Computed values

With PBE+D4, we obtain for monoclinic ordered In₀.₇₅Ga₀.₂₅P (space group Cm, monoclinic) a conduction-band effective mass of 0.07 m₀.

With DFT-PBE, we obtain for ScAlSb2 (space group R3m) a conduction-band effective mass of 0.63 m₀.

Calculations on rhombohedral ordered In₀.₅Ga₀.₅Se (space group R3m, rhombohedral) with PBE+D3(BJ) (remark: doubtful: the gap is so narrow that the bands may be inverted) yield a conduction-band effective mass of 0.07 m₀.

With LAK, we obtain for cubic ordered LiZnAs₀.₂₅P₀.₇₅ (space group P-43m, cubic) a conduction-band effective mass of 0.31 m₀.

Calculations on a sheet of monoclinic Sn₃SSe₅ (space group Cm, monoclinic) (4 layers) with PBE+D3(BJ) (remark: doubtful) yield a conduction-band effective mass of 0.40 m₀.

Calculations on ZnCdIn4O8 (space group F-43m) with DFT-r2SCAN yield a conduction-band effective mass of 0.19 m₀.

Calculations on Al5P4As (space group Imm2) with PBE+D3(BJ) (remark: doubtful) yield a conduction-band effective mass of 0.32 m₀.

Calculations on rhombohedral ordered ScAl₀.₂₅Ga₀.₇₅O₃ (space group R3, rhombohedral) with DFT-PBE yield a conduction-band effective mass of 0.55 m₀.